DFT results

Crystal & Case & Method & Remark & ²⁹Si a_iso [MHz] & ²⁹Si anisotropic HFCC A_aniso (A∥ = A_iso + 2A_aniso) [MHz] \\
\hline
4H-CSi & Mg substitutional on Si paired with an As substitutional on Si, 4H polytype, charge +1, spin 1, on the hexagonal site of Si and the quasi-cubic site of Si, about Cs symmetry, nucleus: Si with 4 C at 1.85 to 1.89 Å, 3.77 Å from the atom with the most spin, mean of 2 alike & HSE & the isotropic part lacks core polarization & 13.8 & -1.08 \\
Si & interstitial Mg atom, charge +1, spin 1/2, about Td symmetry, nucleus: Si with 4 Si at 2.35 to 2.36 Å, 7.09 Å from the atom with the most spin, mean of 12 alike & r2SCAN on HSE06 geometries & probably depends on the cell's size; sensitive to the k-mesh; the isotropic part lacks core polarization & -2.61 & -0.32 \\